| crystal | system | theory | remark | segregation energy from its most stable site in bulk Ru (negative if bound) (most stable site) [eV] |
|---|---|---|---|---|
| H at the (11-21)[1-100] symmetric tilt grain boundary in hcp Ru | 1.19 solute atoms per nm² | DFT (r2SCAN) | this method missed its lab check; the solute's site lies off the boundary plane | 0.01 |